DFT results

(100)-oriented Ag3Au8 surface in C2/m, d_slab = 4.4 Å; r2SCAN meta-GGA; specific surface energy: 1.10 J m⁻²
Y2ScAu2 in P4/mbm, (101) surface, 11.8 Å film; GGA-PBEsol; DOS near E_F (about ±0.2 eV): 1.270 states/eV per atom
(11-20)-oriented Ni3Ba surface in R-3m, d_slab = 6.1 Å; HSE06 hybrid DFT (remark: doubtful: it includes the strain energy of another functional's geometry); specific surface energy: 0.47 J m⁻²
SnPb3Se4 in Pmn21; HSE06 hybrid DFT; calculated largest gap near E_F: 0.441 eV; calculated occupied-unoccupied gap: 0.441 eV